Relaxed structures from a DFT study of aniline adsorbed on bare GaAs(110)

They can include metastable forms and reference structures, such as a clean host or a free molecule. Learned potentials proposed many of the starting structures, and made any amorphous part.

A slab (As30C6Ga30H7N), relaxed in r2SCAN+rVV10 with the first 24 atoms held:
74
Lattice="11.9803 0 0 0 11.2952 0 0 0 29" pbc="T T F"
As 1.997 1.584 5
As 5.99 1.583 5.001
As 9.984 1.584 5
As 1.997 7.231 5
As 5.99 7.231 5
As 9.984 7.231 5
Ga 0 0.397 5.671
Ga 3.993 0.396 5.671
Ga 7.987 0.396 5.671
Ga 0 6.044 5.671
Ga 3.993 6.044 5.671
Ga 7.987 6.044 5.671
Ga 1.996 2.787 7.159
Ga 5.99 2.787 7.159
Ga 9.984 2.787 7.159
As 0 4.211 7.239
As 3.993 4.21 7.239
As 7.987 4.21 7.239
Ga 1.997 8.434 7.158
Ga 5.99 8.434 7.159
Ga 9.984 8.434 7.158
As 0 9.858 7.238
As 3.994 9.858 7.238
As 7.987 9.858 7.238
Ga 3.993 -0.001 9.234
Ga 7.987 0.007 9.225
Ga 11.979 -0.001 9.235
As 1.996 1.435 9.235
As 5.988 1.435 9.233
As 9.985 1.435 9.232
Ga 0.003 5.643 9.234
Ga 3.992 5.641 9.235
Ga 7.986 5.635 9.236
As 1.997 7.08 9.233
As 5.99 7.071 9.226
As 9.984 7.069 9.223
As 4.005 4.207 11.231
As 7.985 4.187 11.227
As 11.967 4.205 11.226
As 3.998 9.862 11.233
As 7.986 9.889 11.203
As 11.973 9.865 11.238
Ga 1.997 2.798 11.305
Ga 5.992 2.755 11.33
Ga 9.979 2.754 11.329
Ga 1.995 8.449 11.294
Ga 6.009 8.451 11.272
Ga 9.963 8.45 11.265
Ga 4.005 0.407 12.802
Ga 11.973 0.415 12.806
Ga 0.019 6.041 12.783
Ga 3.978 6.046 12.787
Ga 7.979 6.024 12.776
Ga 8.001 0.208 13.034
As 5.99 7.229 13.435
As 9.979 7.215 13.423
As 2.001 1.588 13.46
As 6.004 1.567 13.477
As 9.98 1.583 13.479
As 1.995 7.248 13.466
H 8.694 9.339 14.324
H 7.115 9.627 14.631
N 8.035 10.07 14.612
H 10.45 9.975 15.699
C 8.406 10.601 15.894
H 6.437 0.048 16.323
C 9.728 10.505 16.312
C 7.462 11.265 16.667
C 10.106 11.081 17.517
H 11.136 11.006 17.844
C 7.85 0.541 17.871
C 9.17 0.454 18.298
H 7.116 1.059 18.475
H 9.467 0.904 19.236

A slab (As30C6Ga30H7N), relaxed in r2SCAN+rVV10 with the first 24 atoms held:
74
Lattice="11.9803 0 0 0 11.2952 0 0 0 29" pbc="T T F"
As 1.997 1.584 5
As 5.99 1.583 5.001
As 9.984 1.584 5
As 1.997 7.231 5
As 5.99 7.231 5
As 9.984 7.231 5
Ga 0 0.397 5.671
Ga 3.993 0.396 5.671
Ga 7.987 0.396 5.671
Ga 0 6.044 5.671
Ga 3.993 6.044 5.671
Ga 7.987 6.044 5.671
Ga 1.996 2.787 7.159
Ga 5.99 2.787 7.159
Ga 9.984 2.787 7.159
As 0 4.211 7.239
As 3.993 4.21 7.239
As 7.987 4.21 7.239
Ga 1.997 8.434 7.158
Ga 5.99 8.434 7.159
Ga 9.984 8.434 7.158
As 0 9.858 7.238
As 3.994 9.858 7.238
As 7.987 9.858 7.238
Ga 0.001 0 9.235
Ga 3.994 0.006 9.227
Ga 7.987 0 9.234
As 1.996 1.435 9.229
As 5.992 1.435 9.233
As 9.984 1.436 9.236
Ga 3.995 5.638 9.235
Ga 7.988 5.643 9.235
Ga 11.976 5.645 9.232
As 1.996 7.071 9.224
As 5.99 7.073 9.227
As 9.982 7.082 9.233
As 0.012 4.209 11.224
As 3.995 4.191 11.224
As 7.975 4.21 11.231
As 0.006 9.867 11.239
As 3.993 9.889 11.206
As 7.982 9.863 11.233
Ga 2 2.759 11.32
Ga 5.988 2.758 11.327
Ga 9.983 2.801 11.305
Ga 2.016 8.451 11.267
Ga 5.971 8.452 11.274
Ga 9.986 8.45 11.295
Ga 0.007 0.42 12.804
Ga 7.975 0.409 12.801
Ga 4.002 6.026 12.776
Ga 8 6.048 12.788
Ga 11.962 6.043 12.784
Ga 3.975 0.214 13.03
As 2.002 7.217 13.425
As 5.989 7.232 13.439
As 1.998 1.593 13.469
As 5.975 1.569 13.472
As 9.977 1.59 13.46
As 9.985 7.248 13.466
H 3.298 9.349 14.363
N 3.925 10.109 14.646
H 4.857 9.7 14.72
H 1.476 9.975 15.65
C 3.485 10.695 15.882
H 5.405 0.25 16.336
C 2.151 10.575 16.253
C 4.369 0.153 16.643
C 1.699 11.223 17.394
H 0.659 11.132 17.682
C 3.907 0.796 17.784
C 2.573 0.69 18.16
H 4.594 1.388 18.376
H 2.213 1.197 19.046

A slab (As30C6Ga30H7N), relaxed in r2SCAN+rVV10 with the first 24 atoms held:
74
Lattice="11.9803 0 0 0 11.2952 0 0 0 29" pbc="T T F"
As 1.997 1.584 5
As 5.99 1.583 5.001
As 9.984 1.584 5
As 1.997 7.231 5
As 5.99 7.231 5
As 9.984 7.231 5
Ga 0 0.397 5.671
Ga 3.993 0.396 5.671
Ga 7.987 0.396 5.671
Ga 0 6.044 5.671
Ga 3.993 6.044 5.671
Ga 7.987 6.044 5.671
Ga 1.996 2.787 7.159
Ga 5.99 2.787 7.159
Ga 9.984 2.787 7.159
As 0 4.211 7.239
As 3.993 4.21 7.239
As 7.987 4.21 7.239
Ga 1.997 8.434 7.158
Ga 5.99 8.434 7.159
Ga 9.984 8.434 7.158
As 0 9.858 7.238
As 3.994 9.858 7.238
As 7.987 9.858 7.238
Ga 0.001 0.006 9.226
Ga 3.993 -0.001 9.235
Ga 7.988 -0.001 9.234
As 1.999 1.435 9.23
As 5.991 1.435 9.235
As 9.982 1.434 9.234
Ga -0.001 5.636 9.236
Ga 3.998 5.643 9.232
Ga 7.987 5.641 9.236
As 1.999 7.069 9.223
As 5.993 7.08 9.234
As 9.984 7.072 9.226
As 0 4.186 11.225
As 3.984 4.205 11.223
As 8.002 4.207 11.232
As 0.003 9.889 11.203
As 3.989 9.866 11.239
As 7.994 9.861 11.233
Ga 1.996 2.756 11.325
Ga 5.993 2.797 11.306
Ga 9.988 2.753 11.332
Ga 1.98 8.449 11.265
Ga 5.99 8.449 11.294
Ga 10.005 8.451 11.273
Ga 3.99 0.417 12.806
Ga 8.002 0.405 12.802
Ga 4.017 6.039 12.781
Ga 7.975 6.047 12.788
Ga 11.973 6.022 12.775
Ga 0.026 0.209 13.033
As 1.995 7.21 13.42
As 9.987 7.23 13.437
As 1.999 1.589 13.475
As 6 1.588 13.461
As 10.004 1.561 13.478
As 5.991 7.248 13.466
H 0.715 9.324 14.302
N 0.094 10.078 14.617
H 11.144 9.665 14.69
H 2.548 9.861 15.601
C 0.553 10.606 15.872
C 1.885 10.443 16.234
H 10.631 0.175 16.369
C 11.664 0.041 16.672
C 2.348 11.016 17.411
H 3.385 10.889 17.693
C 0.155 0.606 17.849
C 1.485 0.451 18.22
H 11.457 1.173 18.475
H 1.846 0.897 19.138

A slab (As30C6Ga30H7N), relaxed in r2SCAN+rVV10 with the first 24 atoms held:
74
Lattice="11.9803 0 0 0 11.2952 0 0 0 29" pbc="T T F"
As 1.997 1.584 5
As 5.99 1.583 5.001
As 9.984 1.584 5
As 1.997 7.231 5
As 5.99 7.231 5
As 9.984 7.231 5
Ga 0 0.397 5.671
Ga 3.993 0.396 5.671
Ga 7.987 0.396 5.671
Ga 0 6.044 5.671
Ga 3.993 6.044 5.671
Ga 7.987 6.044 5.671
Ga 1.996 2.787 7.159
Ga 5.99 2.787 7.159
Ga 9.984 2.787 7.159
As 0 4.211 7.239
As 3.993 4.21 7.239
As 7.987 4.21 7.239
Ga 1.997 8.434 7.158
Ga 5.99 8.434 7.159
Ga 9.984 8.434 7.158
As 0 9.858 7.238
As 3.994 9.858 7.238
As 7.987 9.858 7.238
Ga 3.994 -0.001 9.234
Ga 7.987 0.006 9.226
As 1.997 1.435 9.236
As 5.988 1.434 9.234
As 9.985 1.434 9.229
Ga 0.005 5.644 9.232
Ga 3.993 5.641 9.235
Ga 7.985 5.637 9.235
As 1.999 7.08 9.234
As 5.99 7.072 9.227
As 9.985 7.07 9.223
Ga -0.001 11.294 9.236
As 4.006 4.207 11.232
As 7.985 4.187 11.222
As 11.97 4.206 11.223
As 3.998 9.861 11.233
As 7.988 9.889 11.205
As 11.974 9.866 11.24
Ga 1.998 2.798 11.306
Ga 5.993 2.755 11.33
Ga 9.981 2.757 11.321
Ga 1.995 8.45 11.295
Ga 6.01 8.451 11.274
Ga 9.965 8.45 11.267
Ga 4.007 0.406 12.803
Ga 11.975 0.418 12.807
Ga 0.02 6.039 12.781
Ga 3.981 6.047 12.788
Ga 7.977 6.021 12.774
Ga 8.01 0.212 13.031
As 5.992 7.23 13.438
As 9.978 7.21 13.42
As 2.005 1.589 13.462
As 6.008 1.564 13.476
As 9.984 1.593 13.47
As 1.995 7.248 13.466
H 8.645 9.313 14.317
N 8.067 10.099 14.637
H 7.122 9.732 14.75
H 10.54 9.791 15.535
C 8.595 10.638 15.859
C 9.932 10.425 16.173
H 6.756 0.314 16.4
C 7.793 0.14 16.666
C 10.47 11.018 17.307
H 11.512 10.852 17.552
C 8.341 0.727 17.799
C 9.678 0.523 18.12
H 7.718 1.35 18.429
H 10.101 0.988 19.002
